DFT results

Within r²SCAN, As substituting for Te (next to 4 Pb and 2 Sn) in Pb3SnSe2Te2 (space group P1) (1 in 8) is found to have a calculated widest band gap in the vicinity of the Fermi level of 0.337 eV and a calculated energy gap between occupied and unoccupied states of 0.000 eV.